LDA run on Y2OsNiGe4 [Amm2] (remark: doubtful: it includes the strain energy of another functional's geometry) finished: heat of formation = -0.62 eV atom⁻¹
LDA run on LaOs2Ga2C [P4/mmm] finished: heat of formation = -0.30 eV atom⁻¹
HSE06 run on Ag3BiO4 [Aem2] (remark: doubtful: it includes the strain energy of another functional's geometry) finished: heat of formation = -0.20 eV atom⁻¹
LDA run on Mg2Hg2S3Te [Pmmm] (remark: doubtful: it includes the strain energy of another functional's geometry) finished: heat of formation = -0.89 eV atom⁻¹